SrCaH<sub>4</sub> in P4/nmm (superlattice period 2 + 2) was studied in DFT (PBE), where its formation energy equals -0.53 eV/atom.
Within DFT (LDA), Y<sub>2</sub>CF in R-3m is found to have a formation energy of -1.73 eV/atom.
Within WC, Ta<sub>2</sub>Nb<sub>4</sub>C<sub>3</sub>N<sub>3</sub> in Pm (superlattice period 1 + 1) (remark: doubtful: it includes the strain energy of another functional's geometry) is found to have a formation energy of -0.81 eV/atom.
PdSnTe<sub>2</sub> in P2<sub>1</sub>/m was studied in DFT (PBEsol), where its formation energy equals -0.24 eV/atom.